1. amorphous In-Zn mixed oxide with a molar In-to-Zn ratio of 1:5, O atom (bonded to 4 Zn; 3.24 Å from the defect) at interstitial H (charge -1; as a hydroxyl; nearest metals Zn at 2.4 Å, Zn at 2.5 Å, Zn at 2.7 Å, Zn at 2.8 Å and Zn at 2.8 Å): r²SCAN (remark: such values missed their lab check; a learned potential made the glass; it may ionize in a larger cell; metals trap two of the electrons, and in HSE06 such forms are almost never as stable as charge +1) NQCC C_Q for ¹⁷O 4.22 MHz, asymmetry parameter η of the electric field gradient tensor 0.20
2. clean wz-ZnO(10-10) surface, ordered monolayer of the thiol C6H6S (R-SH → RS* + H*, R = phenyl, H* on a surface anion), 2.98 molecules per nm², 1 per cell: r²SCAN+rVV10 on rev-vdW-DF2 geometries (remark: not checked against measurements) SAM formation energy per molecule vs the unfunctionalized surface and gas-phase precursor (negative if exothermic) -2.47 eV
3. aqueous [Cr(C3H2O4)(OH)(H2O)3], octahedral, quartet, ligand bound by 2 carboxyl O; ligand, in any protonation state: malonate: ωB97M-V/SMD//B3LYP-D4 with no outer waters HOMO level -9.783 eV, orbital energy of the possibly diffuse LUMO 0.575 eV, continuum-model energy of solvation -228.1 kJ mol⁻¹, molecular dipole moment 16.42 D
4. C (space group Fd-3m), Ag on C's site, charge +2, spin 1/2, about C3v symmetry, nucleus: C with 3 C at 1.49 Å and 1 Ag at 1.89 Å, with the most spin: PBEsol on HSE06 geometries ¹³C isotropic hyperfine parameter a_iso 41.7 MHz, dipolar ¹³C hyperfine coupling constant T (A∥ = a_iso + 2T) 50.4 MHz, net spin within the atom's Voronoi cell 0.399 electrons
5. 4H-carborundum (space group P63mc), mercury-for-silicon substitution (HgSi), 4H polytype, charge -1, spin 1/2, on the hexagonal site of Si, about C1 symmetry: r²SCAN on HSE06 geometries total net spin on carbon atoms 0.85 electrons, total net spin on mercury atoms 0.11 electrons, total net spin on silicon atoms 0.05 electrons
6. surface-hydroxylated (0001) α-Al2O3 (areal density of bridging OH = 15.3 nm⁻²), C atom (in C4H10AlO4; bonded to 3 H and O) of the adsorbed product of the step O-AlMe(OiPr)* + O3 → O-Al(OiPr)(OOOMe)* (earlier: AlMe2(OiPr) monomer binds at O-H and loses Me as CH4), coverage 0.73 per nm²: PBEsol ΔSCF on r²SCAN+rVV10 geometries (remark: its lab check passed, but had no case like this; the product may have lower forms) BE(C 1s) relative to E_vac of the surface prior to adsorption (single-line experimental calibration) 290.89 eV
7. bare Al(111), ordered monolayer of the phosphonic acid C6H7O3P (R-PO(OH)2 → RPO3H* + ½ H2, R = phenyl), 4.84 molecules per nm², 2 per cell: r²SCAN+rVV10 on rev-vdW-DF2 geometries (remark: not checked against measurements) Φ_bare 4.17 eV
8. β-Si3N4(10-10) with 4.5 NH2/nm² and 4.5 NH/nm², band of the rock of CH3 bonded to N (the highest in wavenumber of 3 such; 3 modes per cell) at the reacting site after the step N-H* + Hf(NMe2)4 → N-Hf(NMe2)3* + HNMe2, 1.3 nm² cell: r²SCAN+rVV10 (remark: not checked against measurements; the product may have lower forms) absolute IR intensity A per cell (E-field perpendicular to the surface) 22 km/mol
9. amorphous Zr2Al2O7, one Ne atom, at one cell's lowest site, centred 2.55 Å from the nearest atom of the undisturbed glass, closest contact Ne to O 2.61 Å, at rest: r²SCAN+rVV10 (remark: a learned potential made the glass) highest harmonic vibrational wavenumber of the guest in the rigid glass 220 1/cm, guest harm. vib. freq. (2nd highest, glass fixed) 200 1/cm, 3rd highest harmonic eigenfrequency of the guest with the glass immobilised 150 1/cm
10. SiO2 (space group P41212), α-cristobalite structure, in tension along [110], other stresses relaxed: r²SCAN (remark: this method missed its lab check; the structure may change to another form before the highest stress; in r2SCAN an instability sets in before the peak; the crystal gives way abruptly) theoretical tensile strength, taken at the first true-stress peak 68.0 GPa
11. Pca2₁ ZrO2 with an uncompensated oxygen-vacancy concentration of 1.56% of the O sublattice, (111) film at 0% biaxial strain, Zr32O63 cell, uniform polarization reversal through the tetragonal structure: r²SCAN (remark: not checked against measurements) ΔEsw (switching barrier) 39.9 meV per formula unit, E_reversed − E_initial (dopants fixed in place) 0.0 meV per formula unit, Psp (half the switching charge along c) 52.4 μC/cm2
12. CH3NH2 adsorbate on Mo5Si3(110), Si-terminated: RPBE//rev-vdW-DF2 (remark: the same calculation in rev-vdW-DF2 missed its lab check) adsorption energy E_ads (negative = bound) -0.41 eV, formation energy w.r.t. CH4(g) + NH3(g) + H2(g) 0.75 eV
13. GaMe3 adsorbed on hydroxylated tetragonal SrTiO3(001), SrO-ended, with 3.3 OH that bridge two Sr and 3.3 lattice OH per nm², coverage 0.83 per nm², intact: RPBE-D3//r²SCAN+rVV10 (remark: not checked against measurements; the real surface's reconstruction is left out; the surface is metastable, as it has a lower form; a bond of the surface opens) adsorption energy (negative if bound) -1.43 eV
14. a-SiCN:H with 21 at.% H (modeled as Si46N32C26H28), reaction Si-H + HCl → Si-Cl + H2 of one molecule with one Si-H bond, at the bond with the lowest transition state found: PBE0-D3(BJ) on r²SCAN+rVV10 geometries (remark: barely checked against measurements; the glass is a bond-switching model; this glass's gap and easiest reactions may be those of defects; probably about 0.2 eV too low, to judge by coupled cluster on molecules) reaction barrier measured from the molecule's most stable state beside the bond 1.10 eV
15. HfO2/SiO2 gate stack on Si(110), Hf atom (bonded to 6 O at 1.95 to 2.33 Å; 3.3 Å from the defect's centre; 3.3 Å into the amorphous HfO2 from the SiO2/HfO2 interface nearest the channel's lower face) at an O vacancy (charge 0; 4.8 Å into the amorphous HfO2 from the SiO2/HfO2 interface nearest the channel's upper face) in a stack: HSE06 ΔSCF (remark: atoms' shifts narrowly missed their lab check; one small model of the interface; a final state kept from drawing electrons into an empty level; the frozen core made Hf's shifts 21% too large in test molecules) Hf 4f core-level shift with respect to the mean binding energy in the interior of a-HfO2 without the defect -0.03 eV
16. amorphous Ga-Zn mixed oxide with a molar Ga-to-Zn ratio of 2:1, O atom (bonded to 2 Ga; 3.54 Å from the defect) at an O vacancy holding two H (charge +2; as one H on metal and a hydroxyl; the missing O was bonded to 2 Ga and 1 Zn; nearest metals Ga at 1.8 Å, Ga at 1.9 Å, Zn at 3.2 Å, Ga at 3.4 Å and Ga at 3.5 Å): r²SCAN (remark: such values missed their lab check; a learned potential made the glass) NQCC C_Q for ¹⁷O -4.84 MHz, asymmetry parameter η of the electric field gradient tensor 0.88
17. the reaction AlH3(N(CH3)3)* → AlH3* + N(CH3)3* on Al/Rh-terminated RhAl(110) precovered with 15.8 Al per nm², 1.01 nm² cell: rev-vdW-DF2 (remark: this method missed its lab check on clean surfaces' barriers; the surface itself rearranges; an adsorbed state may be short-lived; the barrier may be too high, as the path starts above the reactants' lowest state) activation energy from the adsorbed reactant 0.82 eV
18. neutral aqueous hydrolysis of ScCl2(H2O)–OSc(OH)2(H2O) (a cluster mimicking Sc2O3) at the Sc–O bond, 3 further explicit waters, in pure water, hydrolysis: ωB97M-V/C-PCM//B3LYP-D4 (remark: this method missed its lab check; includes the metal's uptake of water; the metal may hold too few waters; forms with a further bridge, which can be much lower, were left out) Gibbs free energy of the reactant complex relative to the separated reactants at 25 °C -154.0 kJ mol⁻¹, ΔG(separated reactants → TS) at 25 °C for Sc–O rupture -89.1 kJ mol⁻¹, Gibbs free energy change from the separated reactants to the product complex at 25 °C -112.5 kJ mol⁻¹
19. dititanium nitride (space group P42/mnm), vanadium diffusion via vacancies, on Ti's site, paired with a vacancy of Ti: RPBE on r²SCAN geometries (remark: the same calculation in r2SCAN missed its lab check) extrinsic diffusion activation energy (fixed vacancy concentration) 2.54 eV
20. initially bare Au(111), after adsorbing 1.1 O per nm², 0.87 nm² cell: r²SCAN+rVV10 (remark: from a provisional projection) initial mean ICOHP of intact Au–Au backbonds, surface Au later bonded to 1 added O -0.68 eV, final-state average ICOHP of the unbroken back bonds to Au of surface Au atoms having 1 added O neighbors -0.58 eV
21. the reaction Mo(PhEt)2* → Mo(cyclo[C(CHCH3)CHCHCHCHCH])(PhEt)* + H* on Mo(110) precovered with 9.1 CO per nm², 1.75 nm² cell, PhEt: ethylbenzene: harmonic transition-state theory on r²SCAN+rVV10//rev-vdW-DF2 (remark: the same calculation in rev-vdW-DF2 missed its lab check on clean surfaces' barriers; includes a transfer of charge that depends on the cell, and is probably overstated; may be too fast, as any rise to the separated fragments isn't counted) base-10 logarithm of the forward reaction rate constant in s⁻¹ at 200 °C 7.4, base-10 logarithm of the forward reaction rate constant in s⁻¹ at 300 °C 8.2, base-10 logarithm of the forward reaction rate constant in s⁻¹ at 400 °C 8.7
22. amorphous In-Zn mixed oxide with a molar In-to-Zn ratio of 1:2, Zn atom (bonded to 4 O; 2.53 Å from the defect) at interstitial H (charge -1; as a hydroxyl; nearest metals In at 2.4 Å, Zn at 2.5 Å, Zn at 2.5 Å, In at 2.6 Å and Zn at 3.4 Å): HSE06 on r²SCAN geometries (remark: such values missed their lab check; a learned potential made the glass; it may ionize in a larger cell; metals trap two of the electrons, and in HSE06 such forms are almost never as stable as charge +1) ⁶⁷Zn quadrupole coupling C_Q (eQV_zz/h) 21.2 MHz
23. the gas-phase dissociative electron attachment e⁻ + GeH3(NEt2) → GeH3⁻ + NEt2: CCSD(T)//ωB97X-D3(BJ) (remark: not checked against measurements) reaction threshold energy from thermochemistry at 0 K 1.43 eV
24. elementary step Al(CH3CH(CH2)CH3)Cl2* → Cl* + Al(CH3CH(CH2)CH3)Cl* on the Al termination of NiAl(100): harmonic transition-state theory on rev-vdW-DF2 (remark: this method missed its lab check on barriers) base-10 logarithm of the forward reaction rate constant in s⁻¹ at 200 °C 10.7, base-10 logarithm of the forward reaction rate constant in s⁻¹ at 300 °C 11.1, base-10 logarithm of the forward reaction rate constant in s⁻¹ at 400 °C 11.4, log10 of the reverse rate constant in s⁻¹ at 300 °C, per site at unit coverages 10.9, reactive sticking coefficient at 300 °C (log10) 0.0